Simulation summary

| Crystal | Symmetry | System | observed | Functional | Remark | Result |
|---|---|---|---|---|---|---|
| Si4C3Ge | I-42m | P substituting for Si, 1 in 16 | - | DFT-PBE | - | lattice constant a 4.704 Å; lattice constant c 9.166 Å; mean distance from the doped site to its 3 nearest neighbours 1.899 Å; change in volume per atom -0.627 % |
| Cd5ZnS3Se3 | P3m1 | substitutional chlorine impurity at the sulfur site (next to 4 Cd), 1 in 9 | - | DFT-PBE | doubtful: it includes the strain energy of another functional's geometry | substitution energy 0.3 eV |
| (001)-oriented rock-salt zinc monoxide surface | - | 4.3 Å film | ZnO (P63mc): ionisation energy 7.3 eV (n-type, photoelectric emission) | DFT-PBEsol | - | ionization energy 5.3 eV |
| Ta2WS6 | - | 2D sheet | - | DFT-HSE06 | doubtful: this k-mesh is coarse for a metal | work function 6.2 eV |
| (001)-oriented CsSbO2 surface | C2/c | 7.1 Å film | - | BLYP+D3 | - | electron affinity 1.6 eV |
| (10-10)-oriented hcp elemental cadmium surface | - | 7.6 Å film | - | DFT-PBEsol | - | density of states within about 0.4 eV of the Fermi level 0.370 states/eV per atom |
| In2Ga2N3As | Pm | neutral vacancy on the nitrogen sublattice (site 3 of 3), 32-atom cell, from the pure elements | - | SevenNet-0 (machine-learned potential) | - | formation energy 0.8 eV |
| antifluorite disodium selenide | - | - | - | DFT-r2SCAN | - | theoretical band gap 2.7 eV |
| HfNbW2C3 | R3m | neutral interstitial carbon, 28-atom cell | - | DFT-r2SCAN | - | largest shift of a host atom 0.148 Å |
| Sn2S3Se | P3m1 | neutral vacancy on the sulfur sublattice (site 5 of 6), 36-atom cell, from the pure elements | - | MACE-MPA-0 (machine-learned potential) | doubtful: it includes the strain energy of another functional's geometry | formation energy 1.1 eV |
| h-magnesium monoxide | P63/mmc | - | MgO (magnesia, Fm-3m): band gap 7.8 eV | DFT-HSE06 | - | theoretical band gap 4.8 eV |
| (100)-oriented TiMoC surface | I-4m2 | 6.3 Å film | - | DFT-r2SCAN | - | density of states within about 0.2 eV of the Fermi level 0.682 states/eV per atom |